Simulation summary

1. pristine iridium (111) substrate, C atom (bonded to 2 H, N and C) of intact adsorbed HNEtMe, coverage 0.98 × 10¹⁴ cm⁻²: PBEsol ΔSCF on r²SCAN+rVV10 geometries (remark: its lab check passed, but had no case like this) core-level C 1s binding energy (from the Fermi level, calibrated to one measured line) 285.45 eV
2. bare rutile TiO2(110), C atom (in C2H5Zn; bonded to 2 H, C and Zn) of the adsorbed product of the step ZnEt2 → ZnEt* + Et*, coverage 0.87 per nm²: PBEsol ΔSCF on r²SCAN+rVV10 geometries (remark: its lab check passed, but had no case like this; the product may have lower forms) core-level C 1s binding energy (from the vacuum level of the adsorbate-free surface, calibrated to one measured line) 289.56 eV
3. rutile SnO2(110) bearing terminal and bridging OH at 4.7 and 4.7 nm⁻² respectively, C atom (in C2H6In; bonded to 3 H and In; one of 2 alike) of the adsorbed product of the step O-H* + InMe3 → O-InMe2* + CH4, coverage 0.78 × 10¹⁴ cm⁻²: PBEsol ΔSCF on r²SCAN+rVV10 geometries (remark: its lab check passed, but had no case like this; the product may have lower forms) core-level C 1s binding energy (from the vacuum level of the adsorbate-free surface, calibrated to one measured line) 288.81 eV
4. pristine platinum (111) substrate, C atom (bonded to 2 H, C and S) of intact adsorbed EtSH, coverage 0.94 × 10¹⁴ cm⁻²: r²SCAN ΔSCF on r²SCAN+rVV10 geometries (remark: its lab check passed, but had no case like this) core-level C 1s binding energy (from the Fermi level, calibrated to one measured line) 284.89 eV
5. (101) face of alpha-cristobalite SiO2 carrying 4.9 hydroxyls per square nanometre as single silanols, C atom (in C8H19HfN2O2; bonded to 3 H and N; one of 2 alike) of the adsorbed product of the step O-Hf(NEtMe)3* + AcOH → O-Hf(NEtMe)2(OAc)* + HNEtMe (earlier: Hf(NEtMe)4 binds at O-H and loses NEtMe as HNEtMe), coverage 0.61 × 10¹⁴ cm⁻²: r²SCAN ΔSCF on r²SCAN+rVV10 geometries (remark: its lab check passed, but had no case like this; the product may have lower forms) core-level C 1s binding energy (from the vacuum level of the adsorbate-free surface, calibrated to one measured line) 290.57 eV
6. fluorinated wurtzite ZnO(0001), with 5.6 bridging F per nm², C atom (in C2H3O2; bonded to 3 H and C) of reacted acetic acid (split into C2H3O2 (on Zn) and H (on F)), coverage 0.92 per nm²: HSE06 ΔSCF on r²SCAN+rVV10 geometries (remark: its lab check passed, but had no case like this; the slab has an unscreened polarization field; the slab's own field lowers the top's lines by roughly 0.2 eV against the substrate's; other products may be lower) core-level C 1s binding energy (from the vacuum level of the adsorbate-free surface, calibrated to one measured line) 290.65 eV
7. clean C54-TiSi2(001) slab, C atom (bonded to 3 H and C, and to Ti of the surface) of intact adsorbed Ta(NtBu)(NEt2)3, coverage 0.64 × 10¹⁴ cm⁻²: r²SCAN ΔSCF on r²SCAN+rVV10 geometries (remark: its lab check passed, but had no case like this; the thin slab distorts; the surface is metastable, as it has a lower form; partly dissociated, with a bond stretched by over 18%; at best metastable, as a reacted form is lower; a bond of the surface opens) core-level C 1s binding energy (from the Fermi level, calibrated to one measured line) 285.08 eV
8. bare GaN(10-10), C atom (bonded to H, 2 C and Pt) of intact adsorbed Pt(MeCp)Me3, coverage 1.01 per nm²: PBEsol ΔSCF on r²SCAN+rVV10 geometries (remark: its lab check passed, but had no case like this; partly dissociated, with a bond stretched by over 18%; at best metastable, as a reacted form is lower) core-level C 1s binding energy (from the vacuum level of the adsorbate-free surface, calibrated to one measured line) 289.22 eV
9. bare monoclinic HfO2(001), C atom (bonded to 3 H and Si; one of 3 alike) of intact adsorbed SiMe3(NMe2), coverage 0.95 per nm²: r²SCAN ΔSCF on r²SCAN+rVV10 geometries (remark: its lab check passed, but had no case like this; the surface is metastable, as it has a lower form; a bond of the surface opens) core-level C 1s binding energy (from the vacuum level of the adsorbate-free surface, calibrated to one measured line) 289.68 eV
10. OH-terminated m-ZrO2(001) (7.5 bridging OH nm⁻²), C atom (in C5H7O2; bonded to H and 2 C) of reacted acetylacetone (enol) (split into C5H7O2 (on Zr) and H (on O)), coverage 0.93 × 10¹⁴ cm⁻²: r²SCAN ΔSCF on r²SCAN+rVV10 geometries (remark: its lab check passed, but had no case like this; other products may be lower) core-level C 1s binding energy (from the vacuum level of the adsorbate-free surface, calibrated to one measured line) 288.95 eV
11. bare (100)-oriented germanium surface with asymmetric dimers in a primitive (2×2) pattern, C atom (bonded to H and 2 C; one of 4 alike) of intact adsorbed benzotriazole, coverage 0.78 × 10¹⁴ cm⁻²: r²SCAN ΔSCF on r²SCAN+rVV10 geometries (remark: its lab check passed, but had no case like this; less sure, as electrons probably drifted into a level that the hole pulls down) core-level C 1s binding energy (from the vacuum level of the adsorbate-free surface, calibrated to one measured line) 290.45 eV
12. amorphous Al2O3 with 7.2 F atoms/nm², C atom (bonded to H, 2 C and Mg; C-C 1.42 Å, C-Mg 2.36 Å; one of 5 alike) of intact adsorbed MgCp2, coverage 0.90 × 10¹⁴ cm⁻²: r²SCAN ΔSCF on r²SCAN+rVV10 geometries (remark: its lab check passed, but had no case like this; one small patch, and a learned potential made the glass; the surface is metastable, as it has a lower form; partly dissociated, with a bond stretched by over 18%; a bond of the surface opens) core-level C 1s binding energy (from the vacuum level of the adsorbate-free surface, calibrated to one measured line) 290.21 eV